| Formula | Symmetry | Method | Atomic volume [Å3/atom] |
|---|---|---|---|
| Ga(NH3)(NH2)F2 | Pc, no. 7 | r2SCAN+rVV10 | 7.5 |